Simulation summary

We ran r²SCAN on SnGeSi5C5 [#8] (under biaxial strain of +1% in the (001) plane) and found that its longest distance from Si to its first shell of neighbours is 1.946 Å and its strain normal to the (001) plane is -0.469 %.
We ran GGA-PBEsol on Li8SiGeO8 [Amm2] (+1.6% uniaxial strain along [010]) and found that its longest distance from Si to its first shell of neighbours is 1.664 Å and its mean transverse strain is -0.370 %.
When TiNiGeSi [Pm] (+1% uniaxial strain along [100]) is calculated with GGA-PBEsol, the longest distance from Si to its first shell of neighbours is 2.881 Å and the mean transverse strain is -0.378 %.
When SiO2 [#33] (under biaxial strain of -1.5% in the (001) plane) is calculated with GGA-PBE, the longest distance from Si to its first shell of neighbours is 1.628 Å and the strain normal to the (001) plane is 0.157 %.